{"formula": "rhombohedral AgCuReCl6 (silver copper rhenium chloride)", "sg": "No. 148", "xc": "DFT-HSE06", "computed smallest direct gap [eV]": 2.33, "computed SOC-corrected band gap [eV]": 2.15}
{"formula": "cubic RhPt6Ge (rhodium platinum germanide)", "sg": "No. 225", "xc": "DFT-r2SCAN", "V/N [A^3/atom]": 15}
{"formula": "orthorhombic Ti6TaSnO (titanium tantalum tin oxide)", "sg": "No. 31", "case": "(112)-oriented surface", "xc": "DFT-r2SCAN", "specific surface energy [J/m^2]": 2.0}
{"formula": "rhombohedral Sc2HfTaOs4 intermetallic", "sg": "No. 166", "xc": "DFT-r2SCAN", "net magnetic moment μ [μB/atom]": 0.0}
{"formula": "Ba2BiInSeS4", "sg": "Cmc21", "xc": "r2SCAN+rVV10", "crystal density [g/cm³]": 5.36, "cohesive energy of the solid [eV per atom]": 4.25}
{"formula": "Li25Zr12CN23", "sg": "Cm", "xc": "DFT-r2SCAN", "crystal density [g/cm³]": 4.33, "formation energy ΔEcp relative to the most competing phases [meV atom⁻¹]": 33, "cohesive energy of the solid [eV per atom]": 4.92}
{"formula": "tetragonal InReO5 (indium rhenium oxide)", "sg": "No. 82", "xc": "DFT-r2SCAN", "ΔEf [eV per atom]": -1.7}
{"formula": "orthorhombic aluminium dichloride (AlCl2)", "sg": "No. 52", "xc": "r2SCAN+rVV10", "crystal density [g/cm³]": 1.98, "formation energy ΔEcp relative to the most competing phases [meV atom⁻¹]": 276, "cohesive energy of the solid [eV per atom]": 3.50}